DFT results

| Formula | Symmetry | Functional | Remark | Hole mass (harmonic mean over directions) [m_e] |
|---|---|---|---|---|
| AlGaS2F2 | Pm | HSE06+D3 | doubtful | 1.991 |
| HfS2Br2 | C2/m | r2SCAN+D3(BJ) | - | 2.428 |
| U2S3OCl4 | R3m | MGGAC | - | 4.705 |
| AgCuAl2Se4 | I-42m | DFT (LDA) | - | 0.237 |